First-principles data

r²SCAN run on Nb4AlC2As (P-6m2), (11-20) face, film 4.8 angstroms in thickness finished: average nearest-neighbor distance = 2.257 Å, geometric slab thickness excluding atomic radii = 3.991 Å, smallest interatomic separation = 2.074 Å
LDA run on Y8CSe3S4 (R-3m), neutral S-on-Se antisite, 32-atom cell finished: near-Fermi-level density of states (DOS, window half-width ≈ 0.4 eV) = 0.361 states/eV per atom
GGA-PBEsol run on BaSrAg2P2 (P-3m1), germanium incorporated on the phosphorus sublattice, 1 in every 8 substituted finished: calculated E_gap (HOMO-LUMO) = 0.000 eV
PET-OMat-S (machine-learned potential) run on rock-salt InAs, nitrogen incorporated on the arsenic sublattice, 1 in every 16 substituted finished: substitution energy E_sub = 1.4 eV
HSE run on Sc6Ru5Fe (Immm), neutral iron-on-ruthenium antisite (site 3 of 3), 24-atom simulation cell, with respect to the elemental phases (remark: doubtful: it includes the strain energy of another functional's geometry) finished: E_f = 1.3 eV
GGA-PBEsol run on ZnSnSb2 (I-42d), P substituting for Sn, 1 in 8 finished: calculated E_gap (HOMO-LUMO) = 0.000 eV
HSE run on NbCuSn (Pnma), (010) face, film 5.8 angstroms in thickness finished: WF = 4.7 eV
EAM (force field) run on WCo2Ni (I4/mmm), (100) face, film 9.0 angstroms in thickness finished: γ_surf = 2.1 J m-2
HSE03 run on BaSrTe2 (R-3m), (11-20) face, film 9.6 angstroms in thickness finished: ionization energy = 4.5 eV
optPBE-vdW run on Mg2MnO3 (Immm), gold incorporated on the manganese sublattice, 1 in every 6 substituted (remark: doubtful: it includes the strain energy of another functional's geometry) finished: substitution energy E_sub = 3.6 eV
LDA run on Cs2AuBr7 (I4/mmm), neutral gold self-interstitial, 30-atom simulation cell, with respect to the elemental phases (remark: doubtful: it includes the strain energy of another functional's geometry) finished: E_f = 1.1 eV
HSE run on RhAsS (P2_13), (110) face, film 8.1 angstroms in thickness finished: calculated band gap = 0.4 eV [observed: bulk RhAsS (phase not stated): band gap = 1.2 eV]
r²SCAN run on Y2Pt2Bi (P4/mbm) finished: unit-cell edge length a = 7.954 Å, c-axis lattice parameter = 3.597 Å, ρ_calc = 11.34 g cm⁻³, average nearest-neighbor distance = 2.931 Å, smallest interatomic separation = 2.811 Å
r²SCAN run on Ta2MoGe2Si4 (C2), (001) face, film 13.2 angstroms in thickness finished: average nearest-neighbor distance = 2.536 Å, geometric slab thickness excluding atomic radii = 11.49 Å, smallest interatomic separation = 2.496 Å
GGA-PBEsol run on Sr3Al2SnO9 (P-3m1), neutral hydrogen interstitial, 45-atom simulation cell, with respect to the elemental phases finished: E_f = -1.6 eV
r²SCAN run on Ba2SrS3 (P-3m1), Ca substituting for Ba, 1 in 18 finished: substitution energy E_sub = 0.3 eV
GGA-PBEsol run on IrAl3 (P6_3/mmc), (0001) face, film 7.7 angstroms in thickness finished: near-Fermi-level density of states (DOS, window half-width ≈ 0.2 eV) = 0.657 states/eV per atom
GGA-PBEsol run on Ti4CoPt3Si4 (Pm), neutral titanium-on-platinum antisite (site 3 of 3), 24-atom simulation cell finished: near-Fermi-level density of states (DOS, window half-width ≈ 0.4 eV) = 0.641 states/eV per atom
r2SCAN+SOC run on Mg5AgZn2 (I4/mcm), Cd substituting for Zn, 12.5% Cd finished: near-Fermi-level density of states (DOS, window half-width ≈ 0.4 eV) = 0.306 states/eV per atom
r²SCAN run on rock-salt TiN, silicon incorporated on the titanium sublattice, 1 in every 27 substituted finished: near-Fermi-level density of states (DOS, window half-width ≈ 0.4 eV) = 0.391 states/eV per atom
HSE run on wurtzite CdSe (P63mc) finished: unit-cell edge length a = 4.350 Å, c-axis lattice parameter = 7.088 Å [observed: a = 6.05 Å]
PET-OMat-S (machine-learned potential) run on FeGe5N6O3 (P1), middle dopant pair finished: energy change ΔE on forming the pair from isolated defects = 0.736 eV
GGA-PBEsol run on Nb5In (P4/mmm), neutral niobium vacancy (next to 14 Nb), 24-atom simulation cell finished: near-Fermi-level density of states (DOS, window half-width ≈ 0.4 eV) = 0.932 states/eV per atom
HISS run on LaAuAs (P3m1), (11-20) face, film 11.0 angstroms in thickness finished: near-Fermi-level density of states (DOS, window half-width ≈ 0.2 eV) = 0.175 states/eV per atom
HSE run on Al5BN3As3 (P3m1), carbon incorporated on the nitrogen sublattice (site 1 of 3), 1 in every 12 substituted finished: near-Fermi-level density of states (DOS, window half-width ≈ 0.4 eV) = 0.056 states/eV per atom
HSE run on TaNb2O6 (P42/mnm), (001) surface, 4.4 Å film (remark: doubtful: it includes the strain energy of another functional's geometry) finished: γ_surf = 1.5 J m-2
HSE run on C54 TiSi2, calcium incorporated on the titanium sublattice, 1 in every 12 substituted finished: near-Fermi-level density of states (DOS, window half-width ≈ 0.4 eV) = 0.316 states/eV per atom
LDA run on TiNiC (P-62m), silicon incorporated on the carbon sublattice (next to 3 Ni and 6 Ti), 1 in every 9 substituted finished: near-Fermi-level density of states (DOS, window half-width ≈ 0.4 eV) = 0.541 states/eV per atom
TM run on Ta2Ni3 (P4/nmm), (100) face, film 9.4 angstroms in thickness finished: WF = 4.3 eV
GGA-PBEsol run on CrPt4 (I4/m) finished: elastic stiffness c13 = 203.6 GPa, elastic stiffness c33 = 358.7 GPa, elastic stiffness c44 = 145.4 GPa, maximum atom-resolved spin moment = 1.469 μB, VRH Poisson's ratio = 0.307, aggregate compressional wave velocity VP = 4.638 km s⁻¹
N12 run on CaRh2GaGe (I4mm), Si substituting for Ga, 1 in 5 finished: substitution energy E_sub = -0.8 eV
WC run on CsNa2H2F (Immm), neutral sodium vacancy, 30-atom simulation cell (remark: doubtful: the moment doesn't fit the electron count, so bands are partly filled on this k-mesh) finished: total spin moment per cell = 0.724 μB, maximum atom-resolved spin moment = 0.027 μB